| Formula | Case | Theory | Remark | Result |
|---|---|---|---|---|
| amorphous In-Ga-Zn oxide (In:Ga:Zn = 2:1:2) | metal with a share of the trapped electrons at an O vacancy holding one H (charge -1; with two electrons trapped on metals) | LAK on r2SCAN geometries | such values missed their lab check, which had only other elements; a learned potential made the glass; most sites may ionize in a larger cell; some sites aren't minima in HSE06; some sites include a lasting rearrangement of the glass; most sites are probably less stable than at charge +1 | mean abs(C_Q) of ¹¹⁵In over 3 sites coordinated by 4 O and 1 H 235 MHz; unsigned ¹¹⁵In QCC (C_Q), avg. of the 5 sites with In–O CN of 5 252 MHz |
| amorphous ternary oxide containing indium and gallium in a mole ratio of 2 to 1 | metal atom (of those within 4 Å) whose 1s level changes most at an O vacancy (charge +2) | LAK on r2SCAN geometries | such values missed their lab check, which had only other elements; a learned potential made the glass; some sites include a lasting rearrangement of the glass | site-averaged magnitude of C_Q for ¹¹⁵In (21 sites with In in that position) 265 MHz; minimum magnitude of the ¹¹⁵In quadrupolar coupling constant C_Q over 21 In sites 71 MHz; unsigned quadrupolar coupling C_Q of the ¹¹⁵In nucleus, greatest value among 21 sites where the species is In 465 MHz; ¹¹⁵In NQCC (C_Q) magnitude scatter (1σ, N = 21 In sites) 86 MHz; unsigned ¹¹⁵In QCC (C_Q), avg. of the 4 sites with In–O CN of 4 332 MHz; unsigned ¹¹⁵In QCC (C_Q), avg. of the 12 sites with In–O CN of 5 274 MHz |
| amorphous oxide with a metal composition of In:Ga:Zn = 10:1:1 | metal with a share of the trapped electrons at an O vacancy holding one H (charge -1; with two electrons trapped on metals) | LAK on r2SCAN geometries | such values missed their lab check, which had only other elements; a learned potential made the glass; most sites may ionize in a larger cell; some sites aren't minima in HSE06; some sites include a lasting rearrangement of the glass; most sites are probably less stable than at charge +1 | unsigned ¹¹⁵In QCC (C_Q), avg. of the 20 sites with In–O CN of 4 234 MHz |
| amorphous In-Ga-Zn oxide (In:Ga:Zn = 3:1:2) | nearest metal to an H on metal at an O vacancy holding two H (charge +2) | HSE06 on r2SCAN geometries | such values missed their lab check, which had only other elements; a learned potential made the glass; some sites include a lasting rearrangement of the glass | site-averaged magnitude of C_Q for ¹¹⁵In (4 sites with In in that position) 187 MHz; minimum magnitude of the ¹¹⁵In quadrupolar coupling constant C_Q over 4 In sites 163 MHz; unsigned quadrupolar coupling C_Q of the ¹¹⁵In nucleus, greatest value among 4 sites where the species is In 222 MHz; ¹¹⁵In NQCC (C_Q) magnitude scatter (1σ, N = 4 In sites) 27 MHz |
| amorphous oxide with a metal composition of In:Ga:Zn = 5:1:3 | metal atom (of those within 4 Å) whose 1s level changes most at an O vacancy (charge +2) | DFT (r2SCAN) | such values missed their lab check, which had only other elements; a learned potential made the glass; some sites aren't minima in HSE06; some sites include a lasting rearrangement of the glass | site-averaged magnitude of C_Q for ¹¹⁵In (13 sites with In in that position) 267 MHz; minimum magnitude of the ¹¹⁵In quadrupolar coupling constant C_Q over 13 In sites 124 MHz; unsigned quadrupolar coupling C_Q of the ¹¹⁵In nucleus, greatest value among 13 sites where the species is In 371 MHz; ¹¹⁵In NQCC (C_Q) magnitude scatter (1σ, N = 13 In sites) 69 MHz |
| amorphous ternary oxide containing indium and gallium in a mole ratio of 3 to 1 | metal with a share of the trapped electrons at an O vacancy (charge 0) | HSE06 on r2SCAN geometries | such values missed their lab check, which had only other elements; a learned potential made the glass; most sites may ionize in a larger cell; some sites aren't minima in HSE06; some sites include a lasting rearrangement of the glass | site-averaged magnitude of C_Q for ¹¹⁵In (36 sites with In in that position) 227 MHz; minimum magnitude of the ¹¹⁵In quadrupolar coupling constant C_Q over 36 In sites 99 MHz; unsigned quadrupolar coupling C_Q of the ¹¹⁵In nucleus, greatest value among 36 sites where the species is In 421 MHz; ¹¹⁵In NQCC (C_Q) magnitude scatter (1σ, N = 36 In sites) 73 MHz; unsigned ¹¹⁵In QCC (C_Q), avg. of the 5 sites with In–O CN of 3 319 MHz; unsigned ¹¹⁵In QCC (C_Q), avg. of the 17 sites with In–O CN of 4 215 MHz |
| amorphous oxide with a metal composition of In:Ga:Zn = 2:1:1 | metal with a share of the trapped electrons at interstitial H (charge -1; with two electrons trapped on metals) | LAK on r2SCAN geometries | such values missed their lab check, which had only other elements; a learned potential made the glass; most sites may ionize in a larger cell; some sites aren't minima in HSE06; most sites include a lasting rearrangement of the glass; most sites are probably less stable than at charge +1 | site-averaged magnitude of C_Q for ¹¹⁵In (45 sites with In in that position) 276 MHz; minimum magnitude of the ¹¹⁵In quadrupolar coupling constant C_Q over 45 In sites 130 MHz; unsigned quadrupolar coupling C_Q of the ¹¹⁵In nucleus, greatest value among 45 sites where the species is In 519 MHz; ¹¹⁵In NQCC (C_Q) magnitude scatter (1σ, N = 45 In sites) 90 MHz; unsigned ¹¹⁵In QCC (C_Q), avg. of the 10 sites with In–O CN of 3 337 MHz; unsigned ¹¹⁵In QCC (C_Q), avg. of the 24 sites with In–O CN of 4 263 MHz |
| amorphous In-Ga-Zn oxide (In:Ga:Zn = 5:1:6) | nearest metal to an H on metal at an O vacancy holding one H (charge -1; with two electrons trapped on metals) | HSE06 on r2SCAN geometries | such values missed their lab check, which had only other elements; a learned potential made the glass; most sites may ionize in a larger cell; some sites include a lasting rearrangement of the glass; most sites are probably less stable than at charge +1 | site-averaged magnitude of C_Q for ¹¹⁵In (8 sites with In in that position) 261 MHz; minimum magnitude of the ¹¹⁵In quadrupolar coupling constant C_Q over 8 In sites 130 MHz; unsigned quadrupolar coupling C_Q of the ¹¹⁵In nucleus, greatest value among 8 sites where the species is In 361 MHz; ¹¹⁵In NQCC (C_Q) magnitude scatter (1σ, N = 8 In sites) 86 MHz |
| amorphous oxide with a metal composition of In:Ga:Zn = 2:1:3 | metal with a share of the trapped electrons at interstitial H (charge -1; with two electrons trapped on metals) | LAK on r2SCAN geometries | such values missed their lab check, which had only other elements; a learned potential made the glass; some sites may ionize in a larger cell; some sites aren't minima in HSE06; most sites include a lasting rearrangement of the glass; most sites are probably less stable than at charge +1 | unsigned ¹¹⁵In QCC (C_Q), avg. of the 7 sites with In–O CN of 5 322 MHz |
| amorphous oxide with a metal composition of In:Ga:Zn = 3:1:1 | nearest metal to an H on metal at interstitial H (charge -1) | DFT (r2SCAN) | such values missed their lab check, which had only other elements; a learned potential made the glass; some sites aren't minima in HSE06; some sites include a lasting rearrangement of the glass; most sites probably have a lower form | site-averaged magnitude of C_Q for ¹¹⁵In (18 sites with In in that position) 271 MHz; minimum magnitude of the ¹¹⁵In quadrupolar coupling constant C_Q over 18 In sites 129 MHz; unsigned quadrupolar coupling C_Q of the ¹¹⁵In nucleus, greatest value among 18 sites where the species is In 434 MHz; ¹¹⁵In NQCC (C_Q) magnitude scatter (1σ, N = 18 In sites) 81 MHz; mean abs(C_Q) of ¹¹⁵In over 4 sites coordinated by 4 O and 1 H 264 MHz; mean abs(C_Q) of ¹¹⁵In over 14 sites coordinated by 5 O and 1 H 272 MHz |
| amorphous In-Ga-Zn oxide (In:Ga:Zn = 1:1:2) | metal atom (of those within 4 Å) whose 1s level changes most at an O vacancy (charge +2) | HSE06 on r2SCAN geometries | such values missed their lab check, which had only other elements; a learned potential made the glass; most sites include a lasting rearrangement of the glass | site-averaged magnitude of C_Q for ¹¹⁵In (7 sites with In in that position) 316 MHz; minimum magnitude of the ¹¹⁵In quadrupolar coupling constant C_Q over 7 In sites 191 MHz; unsigned quadrupolar coupling C_Q of the ¹¹⁵In nucleus, greatest value among 7 sites where the species is In 403 MHz; ¹¹⁵In NQCC (C_Q) magnitude scatter (1σ, N = 7 In sites) 76 MHz |